First-principles data

Calculations on the InGa$_{2}$PAs$_{2}$ (11-20) surface (P3m1) (t$_{film}$ = 4.1 Å) with r2SCAN yield a surface energy σ of 0.51 J m-2.
Calculations on a freestanding sheet of HfPtS$_{4}$ with HSE06 yield an electron affinity χ of 4.94 eV.
With PBEsol, we obtain for iron-site nickel in γ-sodium ferrite (1 in every 8 substituted) a calculated maximum bandgap in the neighbourhood of the Fermi energy of 0.704 eV and a calculated energy gap between occupied and unoccupied states of 0.704 eV.
With rSCAN, we obtain for a neutral phosphorus vacancy defect (next to 3 Be and 1 Ge) in BeGeAsP (Pm) (supercell of 32 atoms) a mean density of states in a window of roughly ±0.4 eV centred on E$_{F}$ of 0.115 states/eV per atom.
Calculations on Hf$_{3}$SeS$_{5}$ (P31m) with PET-OMat-S+D3(BJ) (machine-learned potential) yield a mean atomic volume of 22.1 Å³ per atom.
Calculations on the WMo (001) surface (Imma) (t$_{film}$ = 13.3 Å) with r2SCAN yield a mean density of states in a window of roughly ±0.2 eV centred on E$_{F}$ of 0.610 states/eV per atom.
With r2SCAN, we obtain for Hg$_{4}$Te$_{3}$Se (P-43m) an E$_{form}$ of -0.20 eV/atom.
With PBEsol, we obtain for cubic perovskite strontium hafnate an average electronic part of the relative permittivity of 4.431, a zero-frequency electronic refractive index (directional average) of 2.105 and a Δn (n$_{e}$ − n$_{o}$) of 0.000.
With r2SCAN+D3(BJ), we obtain for the InAlPSb (11-20) surface (P3m1) (t$_{film}$ = 6.4 Å) (remark: doubtful: it includes the strain energy of another functional's geometry) a surface energy σ of 0.55 J m-2.
With PBE, we obtain for Zr$_{2}$Al (I4/mcm) a mean density of states in a window of roughly ±0.2 eV centred on E$_{F}$ of 1.141 states/eV per atom.
Calculations on the Pb$_{2}$P$_{2}$S$_{7}$ (001) surface (C2) (t$_{film}$ = 7.3 Å) with HSE06@PBE yield a calculated E$_{g}$^dir of 3.168 eV.
Calculations on selenium-site phosphorus (2-fold site) in Ba$_{3}$SrH$_{6}$N$_{2}$Se$_{12}$ (P-6) (1 in every 12 substituted) with PW91 yield a total spin magnetic moment of the cell of 1 μB and a largest local magnetic moment (spin contribution) of 0.354 μB.
With PBEsol, we obtain for Ta$_{2}$O$_{5}$ (tantalum pentoxide) (Cmmm) an a-axis lattice constant of 3.839 Å, a lattice parameter b of 13.01 Å, a lattice constant c of 3.860 Å, a D$_{calc}$ of 7.613 g/cc, an average nearest-neighbor distance of 1.933 Å and a mean interatomic distance between tantalum and its 6 nearest neighbouring atoms of 1.988 Å. Experiment gives Ta2O5 (rhombic) a density of 8.2 g/cm³.
With r2SCAN+D3(BJ)-ATM, we obtain for oxygen-site nitrogen in Li$_{2}$PdO$_{2}$ (Immm) (N doping level: 6.25%) a total spin magnetic moment of the cell of 1 μB and a largest local magnetic moment (spin contribution) of 0.438 μB.
With r2SCAN, we obtain for the In$_{2}$Ga$_{3}$Sb$_{5}$ (100) surface (Imm2) (t$_{film}$ = 8.9 Å) an IP of 4.78 eV.
Calculations on Sn2Si3C4Ge (Cm) with PBEsol yield an a-axis lattice constant of 5.886 Å, a lattice parameter b of 3.398 Å and a lattice constant c of 14.49 Å.
Calculations on the orthorhombic TiNiSi (010) surface (Pnma) (t$_{film}$ = 3.6 Å) with PBE yield an E$_{vac}$ − E$_{F}$ of 4.17 eV.
With WC, we obtain for the brookite titanium dioxide (010) surface (t$_{film}$ = 9.2 Å) an electron affinity χ of 5.46 eV. As measured, TiO2 (rutile, P42/mnm) has an electron affinity of 4 eV (single crystal, vacuum-reduced n-type, derived using Au work function 4.9 eV, Au Schottky barrier height).
With PBE, we obtain for FeAl (iron monoaluminide) (Pm-3m) an a-axis lattice constant of 2.882 Å. As measured, it has a = 2.917 Å (B2, powder, before milling, long-range order parameter 0.885, XRD full-pattern fitting).
Calculations on Zr$_{8}$C$_{3}$N$_{5}$ (Cmm2) with PBEsol yield a mean density of states in a window of roughly ±0.4 eV centred on E$_{F}$ of 0.264 states/eV per atom.
Calculations on phosphorus-site arsenic in Na3As-type lithium phosphide (1-in-18 doping, with +2% equibiaxial strain parallel to (0001)) with MACE-MPA-0 (machine-learned potential) yield a substitutional energy of 0.02 eV.
With PBE, we obtain for the BaScGeSi (010) surface (Amm2) (t$_{film}$ = 6.4 Å) a mean density of states in a window of roughly ±0.2 eV centred on E$_{F}$ of 1.126 states/eV per atom.
With PBE, we obtain for Ge substituting for Ga (site 2 of 2) in Ga3AlAs4 (Pmm2) (1 in 12) (remark: doubtful: it includes the strain energy of another functional's geometry) a substitutional energy of 1.36 eV.
With PBE, we obtain for the GeSiO$_{4}$ (100) surface (P2$_{1}$) (t$_{film}$ = 13.2 Å) an IP of 6.93 eV.
With PBEsol, we obtain for In$_{2}$GaAs$_{3}$ (Cc) a separation of the closest pair of atoms of 2.458 Å.
With PBE, we obtain for the (001) surface of diamond-cubic Ge (Fd-3m) (8.5 Å film, hydrogen-capped) an electron affinity χ of 3.55 eV.
With PET-MAD-S 1.6 (machine-learned potential), we obtain for the In$_{4}$AlN$_{2}$Sb$_{3}$ (11-20) surface (R3m) (t$_{film}$ = 8.3 Å) a surface energy σ of 0.19 J m-2.
Calculations on ZrGe2Si3N8 (Pm) with PBE yield a hole eff. mass (directional harmonic avg.) of 1.259 m_0.
With MACE-MPA-0 (machine-learned potential), we obtain for MgScAlO$_{4}$ (R3m) a mean atomic volume of 11.1 Å³ per atom.
Calculations on KNaSe (F-43m) with GLLB-SC yield a calculated E$_{g}$^dir of 5.332 eV.
Calculations on a neutral nitrogen vacancy defect (next to 4 Mo and 2 Ti) in TiMoN$_{2}$ (Pmm2) (supercell of 32 atoms) with PBEsol yield a mean density of states in a window of roughly ±0.4 eV centred on E$_{F}$ of 0.301 states/eV per atom.
With PBEsol, we obtain for gold-site cadmium in SrAuSi$_{3}$ (I4mm) (at a (001) biaxial strain of +0.75% (ordered structure's axes), site fraction 1/9) a substitutional energy of 1.44 eV.